C$_{22}$H$_{18}$N$_{4}$O$_{4}$ [P$\bar{1}$] was studied in hybrid DFT (HSE06), where its calculated energy gap equals 2.33 eV.
Within hybrid DFT (HSE06), NaInCl3 [R3] is found to have a calculated energy gap of 3.43 eV.
Within hybrid DFT (HSE06), KLiTlBi [R3m] is found to have a calculated energy gap of 0.29 eV.
Within hybrid DFT (HSE06), YFeRhSi$_{2}$ [I$\bar{4}$m2] is found to have a calculated energy gap of 0.00 eV.
C$_{6}$H$_{5}$F [P4$_{3}$2$_{1}$2] was studied in hybrid DFT (HSE06), where its calculated energy gap equals 5.35 eV.
CsLi$_{6}$BiO$_{6}$ [R$\bar{3}$m] was studied in hybrid DFT (HSE06), where its calculated energy gap equals 3.23 eV.
Cs$_{2}$RaZn$_{3}$F$_{12}$ [R$\bar{3}$m] was studied in hybrid DFT (HSE06), where its calculated energy gap equals 0.00 eV.
Within hybrid DFT (HSE06), Sr$_{4}$YbF$_{10}$ [I4/mmm] is found to have a calculated energy gap of 2.24 eV.